Calculated properties

formula, symmetry, case, method, volume [Å3/atom]
CaCu2Zn3, P6/mmm, -, r2SCAN+SOC, 16.1
NiAs-type AlP, P63/mmc, at 2 GPa, HSE06, 15.6
Ag4GaInZn2, Cmmm, -, PBEsol, 16.6
BSn, R3m, -, MS-PBEl, 16.3